LAK on r2SCAN geometries gives an O atom (bonded to 2 In and 1 Zn; 2.96 Å from the defect) at an O vacancy (charge +2; the missing O was bonded to 1 In and 2 Ga; nearest metals Ga at 2.4 Å, Zn at 2.7 Å, Ga at 2.7 Å, In at 2.8 Å and Zn at 2.8 Å) in InGaZnO4 quenched into the amorphous state at 3 K ps⁻¹ (remark: such values missed their lab check; a learned potential made the glass) a C_Q(¹⁷O) of 5.46 MHz.